Within DFT-PBEsol, hexagonal La$_6$AlSb$_2$(10-10) in P-62m (22.0 Å film) is found to have a surface energy γ of 0.91 J m⁻².

Neutral antisite Sc on the Y sublattice (site 1 of 2) in tetragonal Y$_2$ScAlN$_4$ in I-4 (40-atom cell, from the pure elements) was studied in DFT-PBEsol, where its defect formation energy equals -0.30 eV.

Within DFT-HSE06, rhombohedral BaPbMgN$_6$Ge$_6$O$_6$ in R3 is found to have a formation energy referenced to the R-3 phases of Ba$_2$MgN$_6$Ge$_6$O$_6$ and Pb$_2$MgN$_6$Ge$_6$O$_6$ of 3.962 meV per atom.

double perovskite Ba$_2$LuIrO$_6$ was studied in DFT (LDA), where its N(E) within ~0.4 eV of E$_F$ equals 0.503 states/eV per atom, its near-E$_F$ spin polarization equals -13.02 % and its largest atomic spin magnetic moment equals 0.876 Bohr magnetons.

Within r²SCAN+D3(BJ), substitutional Se on the Te site (4-fold site) in orthorhombic PdTe$_4$ in Pmna (1 in 32) is found to have an energy of substitution of 0.13 eV.

Within DD-r²SCANH, monoclinic Zn$_3$In$_2$Ge$_3$N$_8$ in Pm is found to have a calculated widest DOS gap near the Fermi level E$_F$ of 1.458 eV and a calculated HOMO-LUMO gap of 1.458 eV.

Within DFT-r2SCAN, hexagonal Ti$_4$InGeN$_2$(11-20) in P-6m2 (6.0 Å film) is found to have a work function Φ of 3.63 eV.

Within DFT-r2SCAN, tetragonal La$_4$Ag$_2$O(100) in I4/mmm (12.4 Å film) is found to have an average nearest-neighbour interatomic distance of 2.691 Å, a distance between the top and bottom atomic planes of the slab of 10.74 Å and a min. internuclear distance of 2.396 Å.

The (100) surface of Sn3Si6C in Imm2 (7.8 Å film) was studied in DFT-PBEsol, where its N(E) within ~0.2 eV of E$_F$ equals 0.223 states/eV per atom.

P substituting for S (next to 5 Cd and 1 Sn) in Cd3SnS4 in P4/mmm (1 in 16) was studied in PET-OMAD-S (machine-learned potential), where its energy of substitution equals 1.22 eV.

A neutral Ni-site vacancy (site 2 of 2) in hexagonal CoPtNi$_6$ in P-6m2 (24-atom cell, from the pure elements) was studied in DFT-HSE06 (remark: doubtful: it includes the strain energy of another functional's geometry), where its defect formation energy equals 0.75 eV.

The (11-20) surface of Cs2AgAuTe2 in P-6m2 (4.7 Å film) was studied in DFT-r2SCAN, where its average nearest-neighbour interatomic distance equals 2.923 Å, its distance between the top and bottom atomic planes of the slab equals 3.136 Å and its min. internuclear distance equals 2.600 Å.

monoclinic Ca$_2$Fe$_2$Ge$_2$N in C2/m was studied in WC (remark: doubtful: it includes the strain energy of another functional's geometry), where its formation energy equals -0.71 eV/atom.

hexagonal Cr$_4$AlGeC$_2$(11-20) in P-6m2 (5.7 Å film) was studied in DFT-r2SCAN, where its work function Φ equals 4.24 eV.

The (110) surface of Hf3Ti2N5 in I4/mmm (8.8 Å film) was studied in r²SCAN+SOC (remark: doubtful), where its N(E) within ~0.2 eV of E$_F$ equals 0.442 states/eV per atom.

Within DFT (LDA), monoclinic FePTe(001) in P2$_1$/c (8.2 Å film) (remark: doubtful: it includes the strain energy of another functional's geometry) is found to have a surface energy γ of 1.34 J m⁻².

orthorhombic Ti$_3$Ta(100) in Imm2 (8.4 Å film) was studied in PET-OMAD-S (machine-learned potential), where its surface energy γ equals 2.09 J m⁻².

Within DFT-PBEsol, tetragonal Zr$_2$ZnAl in I4/mmm is found to have a cell volume per atom of 18.3 Å³/atom.

monoclinic Sc$_2$MnFeCGe$_2$(010) in Cm (9.2 Å film) was studied in DFT (LDA), where its net spin moment equals 0.24 μB per atom.

rhombohedral Zr$_3$S$_2$Se$_4$ in R3 was studied in DFT-r2SCAN, where its average electron effective mass equals 0.58 m₀.

Substitutional Ge on the Bi site in trigonal tristrontium dibismuthide in P-3m1 (1 in 12) was studied in DFT-r2SCAN, where its lattice constant a equals 5.627 Å, its unit-cell edge length c equals 7.365 Å, its mean distance between the dopant and its 8 nearest neighbours equals 3.458 Å and its ΔV/V (per-atom volumes) equals -1.251 %.

A neutral Cr vacancy in CrAg3S4 in I-42m (32-atom cell) was studied in HISS, where its largest atomic spin magnetic moment equals 2.180 Bohr magnetons.

The (110) surface of VO2 in Cmcm (9.3 Å film) was studied in DFT-HSE06, where its calculated bandgap energy equals 1.65 eV. In the lab, bulk VO2 (monoclinic, P21/c) shows an optical gap of 0.62 eV (semiconducting phase, just below the 340 K transition, optical measurements).

A neutral Ta vacancy (next to 8 W) in Ta4NbW11 in P-4m2 (32-atom cell) was studied in PBEsol+DMFT, where its highest long-lived on-site d-electron moment in the paramagnetic (PM) phase equals 0.000 Bohr magnetons and its maximum instantaneous local moment of a d shell equals 1.708 Bohr magnetons.